Calculated properties

## gas-phase electron-impact dissociative ionization e + GeBrI → GeI⁺ + Br + 2e
B2GP-PLYP-D3(BJ)//ωB97X-D3(BJ) results
remark: not checked against measurements
reaction threshold energy from thermochemistry at 0 K: 10.51 eV

## the gas-phase ion-pair formation e⁻ + TaCl4I → TaCl3I⁺ + Cl⁻ + e⁻
ωB97M-V//ωB97X-D3(BJ) results
remark: not checked against measurements
reaction threshold energy from thermochemistry at 0 K: 7.03 eV

## the gas-phase dissociative ionization e⁻ + SiMe3F → SiMe3 + F⁺ + 2 e⁻
r2SCAN-D4//ωB97X-D3(BJ) results
remark: not checked against measurements
reaction threshold energy from thermochemistry at 0 K: 24.24 eV

## the gas-phase ion-pair formation e⁻ + 1-C4F8 → CF2CFCF2⁺ + CF3⁻ + e⁻, parent molecule: octafluoro-1-butene
r2SCAN-D4//ωB97X-D3(BJ) results
remark: not checked against measurements
reaction threshold energy from thermochemistry at 0 K: 9.54 eV

## the gas-phase dissociative electron attachment e⁻ + Zr(NEtMe)2 → Zr(NEtMe) + NEtMe⁻
r2SCAN-D4//ωB97X-D3(BJ) results
remark: not checked against measurements; a ground state's spin is unsure
reaction threshold energy from thermochemistry at 0 K: 3.34 eV

## H-loss channel forming Ru(CO)⁻ in DEA to gaseous RuH(CO)
CCSD(T)//ωB97X-D3(BJ) results
remark: not checked against measurements; spin-contaminated
reaction threshold energy from thermochemistry at 0 K: 1.54 eV

## gas-phase DI process e⁻ + AlH(OH2) → 2e⁻ + AlH⁺ + H2O
PBE0-D3(BJ)//ωB97X-D3(BJ) results
remark: not checked against measurements; a structure keeps a stray imaginary mode
reaction threshold energy from thermochemistry at 0 K: 8.53 eV

## gas-phase dissociative electron attachment e⁻ + GeMe3(NEt2) → GeMe2(NEt2) + CH3⁻
ωB97M-V//ωB97X-D3(BJ) results
remark: not checked against measurements
reaction threshold energy from thermochemistry at 0 K: 3.23 eV